Computed values

According to DFT-r2SCAN, FeK2P2S6 [P21/c] has a formation energy per atom of -0.81 eV/atom.